crystal & system & method & remark & d_avg of the bonds involved in the stretching mode [Å] \\
\hline
amorphous SiO2 with a surface OH density of 4.1 nm⁻² & band of the Si-O stretch of OH bonded to Mo and Si (mixed with the motion of the slab's own bonds; one mode per cell) at the reacting site before the step O-H* + O-MoCl4* → (O)2MoCl3* + HCl (earlier: MoCl5 binds at O-H and loses Cl as HCl), supercell cross-section 1.5 nm² & GGA-PBEsol & one small patch, and a learned potential made the glass & 1.674 \\
(NH2 + H)/Si(100)-(2×1) with one pair on every dimer and all pairs oriented alike along the row & band of the Mo-Cl stretch of Cl bonded to Mo (mixed with the wag of NH2 bonded to Si; 2 modes per cell) at the reacting site after the step N-H* + MoO2Cl2 → N-MoO2Cl* + HCl, supercell cross-section 1.2 nm² & GGA-PBEsol & the product may have lower forms & 2.269 \\